{"compound": "amorphous InGaZnO4 quenched at 3 K/ps", "system": "Zn atom (bonded to 4 O; 3.64 Å from the defect) at an O vacancy (charge 0; the missing O was bonded to 1 In, 1 Ga and 1 Zn; nearest metals In at 1.7 Å, Zn at 2.0 Å, Ga at 2.1 Å, Zn at 2.8 Å and Ga at 3.1 Å)", "method": "DFT (r2SCAN)", "remark": "such values missed their lab check; a learned potential made the glass; it may ionize in a larger cell; the sign means little, as η is near 1", "⁶⁷Zn quadrupole coupling C_Q (eQV_zz/h) [MHz]": -23.6, "quadrupole asymmetry parameter η": 0.93}
{"compound": "a-InGaZnO (In:Ga:Zn = 1:3:2)", "system": "Zn atom (bonded to 5 O at 2.02 to 2.43 Å), quenched structure 7, no defects", "method": "HSE06 on r2SCAN geometries", "remark": "such values missed their lab check; a learned potential made the glass", "⁶⁷Zn quadrupole coupling C_Q (eQV_zz/h) [MHz]": -16.3}
{"compound": "a-InGaZnO (In:Ga:Zn = 2:1:2)", "system": "Zn atom (bonded to 5 O at 1.96 to 2.29 Å), quenched structure 1, no defects", "method": "r2SCAN with semicore states", "remark": "such values missed their lab check; a learned potential made the glass", "⁶⁷Zn quadrupole coupling C_Q (eQV_zz/h) [MHz]": -25.3}
{"compound": "a-InGaZnO (In:Ga:Zn = 3:2:1)", "system": "Zn atom (bonded to 4 O; to 5 O without the defect; 3.18 Å from the defect) at an O vacancy holding two H (charge +2; as one H on metal and a hydroxyl; the missing O was bonded to 2 In and 1 Zn; nearest metals In at 1.9 Å, Zn at 2.3 Å, In at 2.6 Å, Ga at 2.9 Å and Ga at 3.3 Å)", "method": "HSE06 on r2SCAN geometries", "remark": "such values missed their lab check; a learned potential made the glass", "⁶⁷Zn quadrupole coupling C_Q (eQV_zz/h) [MHz]": 12.4}
{"compound": "amorphous In-Ga-Zn oxide (In:Ga:Zn = 3:1:2)", "system": "Zn atom (bonded to 4 O; to 5 O without the defect; 2.59 Å from the defect) at an O vacancy (charge 0; the missing O was bonded to 1 In, 1 Ga and 2 Zn; nearest metals In at 1.4 Å, Zn at 1.8 Å, Zn at 2.6 Å, Ga at 3.0 Å and Ga at 3.6 Å)", "method": "DFT (r2SCAN)", "remark": "such values missed their lab check; a learned potential made the glass", "⁶⁷Zn quadrupole coupling C_Q (eQV_zz/h) [MHz]": -12.1, "quadrupole asymmetry parameter η": 0.64}
{"compound": "a-InGaZnO (In:Ga:Zn = 1:3:6)", "system": "Zn atom (bonded to 4 O at 1.91 to 2.03 Å), quenched structure 4, no defects", "method": "LAK on r2SCAN geometries", "remark": "such values missed their lab check; a learned potential made the glass", "⁶⁷Zn quadrupole coupling C_Q (eQV_zz/h) [MHz]": 24.0}
{"compound": "a-InGaZnO (In:Ga:Zn = 2:1:1)", "system": "Zn atom (bonded to 4 O; 3.67 Å from the defect) at interstitial H (charge +1; as a hydroxyl; nearest metals In at 2.6 Å, In at 2.8 Å, Ga at 2.8 Å, In at 2.9 Å and Ga at 3.1 Å)", "method": "DFT (r2SCAN)", "remark": "such values missed their lab check; a learned potential made the glass", "⁶⁷Zn quadrupole coupling C_Q (eQV_zz/h) [MHz]": -20.3, "quadrupole asymmetry parameter η": 0.37}
{"compound": "amorphous ternary oxide containing indium and zinc in a mole ratio of 1 to 3", "system": "Zn atom (bonded to 4 O; 3.23 Å from the defect) at interstitial H (charge -1; as a hydroxyl; nearest metals Zn at 2.3 Å, Zn at 2.4 Å, In at 2.7 Å, Zn at 2.7 Å and Zn at 2.8 Å)", "method": "LAK on r2SCAN geometries", "remark": "such values missed their lab check; a learned potential made the glass; it may ionize in a larger cell; metals trap two of the electrons, and in HSE06 such forms are almost never as stable as charge +1", "⁶⁷Zn quadrupole coupling C_Q (eQV_zz/h) [MHz]": 18.5}
{"compound": "amorphous In-Ga-Zn oxide (In:Ga:Zn = 1:1:2)", "system": "Zn atom (bonded to 4 O; 3.99 Å from the defect) at interstitial H (charge -1; as a hydroxyl; nearest metals Zn at 2.6 Å, Zn at 2.6 Å, Ga at 2.6 Å, Ga at 2.6 Å and In at 2.9 Å)", "method": "LAK on r2SCAN geometries", "remark": "such values missed their lab check; a learned potential made the glass; metals trap two of the electrons, and in HSE06 such forms are almost never as stable as charge +1; includes a lasting rearrangement of the glass", "⁶⁷Zn quadrupole coupling C_Q (eQV_zz/h) [MHz]": 27.6}
{"compound": "a-InGaZnO (In:Ga:Zn = 4:2:3)", "system": "Zn atom (bonded to 4 O; 3.96 Å from the defect) at an O vacancy holding one H (charge -1; as H on metal; the missing O was bonded to 1 In, 1 Ga and 1 Zn; nearest metals Zn at 1.8 Å, In at 1.8 Å, In at 2.8 Å, In at 2.9 Å and Ga at 3.1 Å)", "method": "LAK on r2SCAN geometries", "remark": "such values missed their lab check; a learned potential made the glass; metals trap two of the electrons, and in HSE06 such forms are almost never as stable as charge +1", "⁶⁷Zn quadrupole coupling C_Q (eQV_zz/h) [MHz]": 16.2}
{"compound": "amorphous In-Ga-Zn oxide (In:Ga:Zn = 5:1:6)", "system": "Zn atom (bonded to 4 O; 3.98 Å from the defect) at interstitial H (charge +1; as a hydroxyl; nearest metals Zn at 2.5 Å, Zn at 2.6 Å, In at 2.7 Å, In at 3.0 Å and Zn at 3.3 Å)", "method": "DFT (r2SCAN)", "remark": "such values missed their lab check; a learned potential made the glass", "⁶⁷Zn quadrupole coupling C_Q (eQV_zz/h) [MHz]": -18.4, "quadrupole asymmetry parameter η": 0.84}
{"compound": "a-InGaZnO (In:Ga:Zn = 1:1:4)", "system": "Zn atom (bonded to 4 O at 1.95 to 1.99 Å), quenched structure 2, no defects", "method": "HSE06 on r2SCAN geometries", "remark": "such values missed their lab check; a learned potential made the glass; the sign means little, as η is near 1", "⁶⁷Zn quadrupole coupling C_Q (eQV_zz/h) [MHz]": 10.4}
{"compound": "amorphous ternary oxide containing indium and zinc in a mole ratio of 1 to 5", "system": "Zn atom (bonded to 4 O at 1.92 to 1.99 Å), quenched structure 1, no defects", "method": "DFT (r2SCAN)", "remark": "such values missed their lab check; a learned potential made the glass", "⁶⁷Zn quadrupole coupling C_Q (eQV_zz/h) [MHz]": 12.2, "quadrupole asymmetry parameter η": 0.89}
{"compound": "a-InGaZnO (In:Ga:Zn = 5:1:3)", "system": "Zn atom (bonded to 4 O at 1.91 to 2.03 Å), quenched structure 4, no defects", "method": "HSE06 on r2SCAN geometries", "remark": "such values missed their lab check; a learned potential made the glass", "⁶⁷Zn quadrupole coupling C_Q (eQV_zz/h) [MHz]": -18.0}
{"compound": "amorphous In-Ga-Zn oxide (In:Ga:Zn = 1:2:1)", "system": "Zn atom (bonded to 4 O; 2.47 Å from the defect) at interstitial H (charge -1; as a hydroxyl; nearest metals Ga at 2.4 Å, Zn at 2.5 Å, Zn at 2.5 Å, In at 2.6 Å and Ga at 2.8 Å)", "method": "DFT (r2SCAN)", "remark": "such values missed their lab check; a learned potential made the glass; metals trap two of the electrons, and in HSE06 such forms are almost never as stable as charge +1", "⁶⁷Zn quadrupole coupling C_Q (eQV_zz/h) [MHz]": -20.0, "quadrupole asymmetry parameter η": 0.22}
{"compound": "a-InGaZnO (In:Ga:Zn = 10:1:1)", "system": "Zn atom (bonded to 5 O at 1.94 to 2.32 Å), quenched structure 1, no defects", "method": "LAK on r2SCAN geometries", "remark": "such values missed their lab check; a learned potential made the glass", "⁶⁷Zn quadrupole coupling C_Q (eQV_zz/h) [MHz]": -17.5}